According to LDA on rescaled PBEsol geometries, the solute element Co at the (100)-oriented free surface of Cu (No. 225) (unreconstructed, with the step along [011], on the vicinal (9 -1 1) surface with terraces 11.4 Å wide, one Co per 7.6 Å of step) (remark: the same calculation in r2SCAN+rVV10 missed its lab check) has an energy gain on moving from the preferred terrace site to the preferred step site (positive if more stable at the step) of 0.28 eV, a change in step energy per unit length on moving Co from the terrace to the step of -37 meV/Å, a log₁₀ of the step/terrace Boltzmann population ratio per site at 25 °C (lowest-energy site of each, dilute limit) of 4.7, a log₁₀ of the step/terrace Boltzmann population ratio per site at 200 °C (lowest-energy site of each, dilute limit) of 2.9 and a log₁₀ of the step/terrace Boltzmann population ratio per site at 400 °C (lowest-energy site of each, dilute limit) of 2.1. According to r²SCAN, Si at the Σ11 symmetric tilt grain boundary of bcc W with boundary plane (113) and tilt axis [1-10] (substituting on the most compressed W site, one solute atom per 1.00 nm²) (remark: this method missed its lab check) has an energy change on moving the solute from a substitutional site in bulk W to the segregation site of -1.91 eV. At the DD-PBE0 on HSE06 geometries level, interstitial W in zinc-blende GaAs (F-43m) (charge +1, spin 1/2, about C3v symmetry, nucleus: Ga with 4 As at 2.37 to 2.48 Å and 1 W at 2.74 Å, 2.74 Å from the atom with the most spin) shows a net spin within the atom's Voronoi cell of 0.023 electrons. According to rev-vdW-DF2, Al(N(CH3)2)(Me-amd) adsorbed on Al-terminated Ni2Al3(10-11) (Me-amd: N,N'-dimethylacetamidinate) (remark: this method missed its lab check) has an energy of formation from Al(s), CH<sub>4</sub>(g), NH<sub>3</sub>(g) and H<sub>2</sub>(g) of 2.83 eV.